First-principles data

WMoO₄ (space group Cm, #8), free-standing 2D crystal, number of layers: 2 / DFT-PBE / electron affinity χ: 5.49 eV
(100)-oriented Ga₂NAs surface (space group Pmn2₁, #31), thickness t = 5.4 Å / DFT-PBEsol / electron affinity χ: 4.32 eV
SnSSe (space group Cm, #8), free-standing 2D crystal, 1L / DFT (LDA) (remark: doubtful) / electron affinity χ: 5.45 eV
TiCrBr₂Cl₄, free-standing 2D crystal / DFT-PBEsol / electron affinity χ: 5.01 eV
Mo₂WS₃Se₃, free-standing 2D crystal / DFT-r2SCAN (remark: doubtful) / electron affinity χ: 4.35 eV
(11-20)-oriented LiNbS₃ surface (space group R3c, #161), thickness t = 6.3 Å / DFT (LDA) / electron affinity χ: 5.16 eV
stishovite (SiO2) (space group P42/mnm), (110) surface, 8.9 Å film / DFT-PBEsol / electron affinity χ: 4.17 eV; vs measured: SiO2 (amorphous): electron affinity = 0.9 eV (300 K, approximate)
(001)-oriented β-NbNO surface, thickness t = 5.1 Å / DFT (LDA) / electron affinity χ: 5.14 eV
In3NAs2 (space group Imm2), (100) surface, 6.0 Å film / WC / electron affinity χ: 4.30 eV
GaTe, sheet / DFT (LDA) / electron affinity χ: 4.03 eV
Sb₂Te₃ (space group Pnma, #62), free-standing 2D crystal, number of layers: 2 / PBE+D3(BJ) / electron affinity χ: 4.06 eV
SrCdGeTe₄, slab model of the (100) surface, thickness: approx. 13 Å, indexing: ordered cell / DFT (LDA) / electron affinity χ: 5.00 eV
(010)-oriented wolframite InTaO₄ surface, thickness t = 11.6 Å / DFT-HSE06 / electron affinity χ: 3.33 eV
(100)-oriented Ag₃PS₄ surface (space group Pmn2₁, #31), thickness t = 7.5 Å / DFT-PBEsol / electron affinity χ: 3.62 eV
Sn₂SSe₃ (space group P-3m1, #164), free-standing 2D crystal, 1L / DFT-HSE06 / electron affinity χ: 5.18 eV
(110)-oriented chalcopyrite CuAlTe₂ surface, thickness t = 8.5 Å / DFT-HSE06 / electron affinity χ: 4.01 eV
(001)-oriented beta-Na₃SbS₄ surface, thickness t = 14.2 Å / DFT (LDA) / electron affinity χ: 4.12 eV
(110)-oriented cubic InN surface, thickness t = 10.6 Å / BLYP / electron affinity χ: 4.54 eV; vs measured: InN (P63mc): electron affinity = 5.8 eV (approximate)
BSb, Ge substituting for B in a sheet, 1 in 16 / PW91 (remark: doubtful) / electron affinity χ: 4.49 eV
(010)-oriented Al₂AsP surface (space group Pmc2₁, #26), thickness t = 20.4 Å / PBE+D3(BJ) / electron affinity χ: 3.85 eV
(11-20)-oriented CaMg₂Bi₂ surface (space group P-3m1, #164), thickness t = 4.8 Å / DFT (LDA) / electron affinity χ: 3.56 eV
4H-SnSe₂, free-standing 2D crystal, number of layers: 2 / HSE06@PBE / electron affinity χ: 5.14 eV; vs measured: SnSe2 (P-3m1): electron affinity = 5.18 eV (n-type)
HfO2 (space group Pca21), (100) surface, 5.3 Å film / HSE06@PBE / electron affinity χ: 2.60 eV; vs measured: HfO2 (phase not stated): electron affinity = 2.5 eV
(110)-oriented zinc blende GaN surface, thickness t = 6.4 Å / WC / electron affinity χ: 4.29 eV; vs measured: GaN (wurtzite, P63mc): electron affinity = 4.1 eV (298 K)
InGaSe₂ (space group P6₃mc, #186), free-standing 2D crystal, number of layers: 4 / HSE06@PBE (remark: doubtful) / electron affinity χ: 4.19 eV
CdHgTe2 (space group P3m1), (11-20) surface, 9.2 Å film / DFT-PBEsol / electron affinity χ: 4.02 eV
(100)-oriented BaCdSbF surface (space group P4/nmm, #129), thickness t = 9.3 Å / DFT-PBE / electron affinity χ: 2.37 eV
MgO (space group Fm-3m), (001) surface, 10.5 Å film / SCAN / electron affinity χ: 1.28 eV; vs measured: MgO (Fm-3m): electron affinity = 1 eV
(100)-oriented In₅P₃As₂ surface (space group I-4m2, #119), thickness t = 8.4 Å / DFT-PBEsol / electron affinity χ: 4.02 eV
Ge5Si (space group Imm2), (100) surface, 6.0 Å film, hydrogen-capped / DFT-PBEsol / electron affinity χ: 3.28 eV
Mg3ZnO4 (space group R-3m), (11-20) surface, 6.0 Å film / HSEsol / electron affinity χ: 2.73 eV
InP, slab model of the (110) surface, about 10 Å thick, with arsenic in place of the outermost phosphorus / AM05 / electron affinity χ: 3.93 eV